crystal of WS2 grown at anion share 0.85 and a temperature of 700 °C, with niobium doping of 10^20.4 per cm³; VASP (PBEsol) (remark: an upper limit); log10(compensating charge concentration [cm^-3]): 12